Calculated properties

r2SCAN+rVV10 predicts that a freestanding (100)-oriented antipolar Pbca ZrO2 thin film with a thickness of 6 cation layers (planes indexed using lattice constants 10.1, 5.3, 5.1 Å, surface oxygen replaced by NH, 1 on each face of the 27 Å² cell) (remark: not checked against measurements) has an effective coordination number (ECoN) of cation layer 1, counted from the surface (average of the two surfaces) of 5.0, an effective coordination number (ECoN) of cation layer 2, counted from the surface (average of the two surfaces) of 6.0 and an effective coordination number (ECoN) of cation layer 3, counted from the surface (average of the two surfaces) of 6.8.

r2SCAN+rVV10 gives a free-standing fluorite (Fm-3m) CeO2(110) slab with 8 cation layers (2 F in place of one O, substitution density 1 per 42 Å² on each surface) (remark: not checked against measurements) an effective coordination number (ECoN) of cation layer 1, counted from the surface (average of the two surfaces) of 6.0, an effective coordination number (ECoN) of cation layer 2, counted from the surface (average of the two surfaces) of 7.9, an effective coordination number (ECoN) of cation layer 3, counted from the surface (average of the two surfaces) of 8.0 and an effective coordination number (ECoN) of cation layer 4, counted from the surface (average of the two surfaces) of 8.0.

r2SCAN+rVV10 gives a free-standing (210) film of 4 cation layers cut from brookite (Pbca) TiO2 (indexed on a 9.2 × 5.4 × 5.1 Å cell, bare) (remark: not checked against measurements) an effective coordination number (ECoN) of cation layer 1, counted from the surface (average of the two surfaces) of 5.1 and an effective coordination number (ECoN) of cation layer 2, counted from the surface (average of the two surfaces) of 5.8.

r2SCAN+rVV10 predicts that a free-standing wurtzite (P6_3mc) ZnO(11-20) slab with 10 cation layers (in-plane cell optimized, areas taken as A0 (as cut), no surface passivation) (remark: not checked against measurements) has an effective coordination number (ECoN) of cation layer 1, counted from the surface (average of the two surfaces) of 3.0, an effective coordination number (ECoN) of cation layer 2, counted from the surface (average of the two surfaces) of 4.0, an effective coordination number (ECoN) of cation layer 3, counted from the surface (average of the two surfaces) of 4.0, an effective coordination number (ECoN) of cation layer 4, counted from the surface (average of the two surfaces) of 4.0 and an effective coordination number (ECoN) of cation layer 5, counted from the surface (average of the two surfaces) of 4.0.

r2SCAN+rVV10 predicts that an unsupported (010) nanosheet comprising 2 cationic layers of m-HfO2 (P21/c) (no adsorbates) (remark: not checked against measurements; it may have no barrier to the lower form; only metastable) has an effective coordination number (ECoN) of cation layer 1, counted from the surface (average of the two surfaces) of 4.9.

r2SCAN+rVV10 gives an unsupported (100) nanosheet comprising 6 cationic layers of m-Hf0.5Zr0.5O2 (P21/c) (Hf/Zr in alternate layers, double-sided adsorption, 3 H2O per side, cell area 27 Å²) (remark: not checked against measurements) an effective coordination number (ECoN) of cation layer 1, counted from the surface (average of the two surfaces) of 6.8, an effective coordination number (ECoN) of cation layer 2, counted from the surface (average of the two surfaces) of 6.8 and an effective coordination number (ECoN) of cation layer 3, counted from the surface (average of the two surfaces) of 6.8.

r2SCAN+rVV10 predicts that a freestanding Ga2O3 membrane with (001) faces and 6 cation layers, taken from the β polymorph (C2/m) (indexed using lattice parameters 12.2, 3.0 and 5.8 Å, 2×1 simulation cell, 5 H2O per 37 Å² added to each of the two surfaces) (remark: not checked against measurements) has an effective coordination number (ECoN) of cation layer 1, counted from the surface (average of the two surfaces) of 4.9, an effective coordination number (ECoN) of cation layer 2, counted from the surface (average of the two surfaces) of 4.9 and an effective coordination number (ECoN) of cation layer 3, counted from the surface (average of the two surfaces) of 4.9.

r2SCAN+rVV10 predicts that a free-standing (0001)-cut membrane of corundum-structured Al2O3 (R-3c) comprising 7 cationic layers (indexed with a = 4.8 Å, b = 4.8 Å, c = 13.0 Å, (2×2) surface cell, unpassivated) (remark: not checked against measurements) has an effective coordination number (ECoN) of cation layer 1, counted from the surface (average of the two surfaces) of 4.3, an effective coordination number (ECoN) of cation layer 2, counted from the surface (average of the two surfaces) of 5.9, an effective coordination number (ECoN) of cation layer 3, counted from the surface (average of the two surfaces) of 5.8 and an effective coordination number (ECoN) of cation layer 4, counted from the surface (average of the two surfaces) of 5.8.

r2SCAN+rVV10 gives a free-standing (110) film of 5 cation layers cut from rutile (P42/mnm) SnO2 (bare) (remark: not checked against measurements) an effective coordination number (ECoN) of cation layer 1, counted from the surface (average of the two surfaces) of 5.35, an effective coordination number (ECoN) of cation layer 2, counted from the surface (average of the two surfaces) of 6.0 and an effective coordination number (ECoN) of cation layer 3, counted from the surface (average of the two surfaces) of 6.0.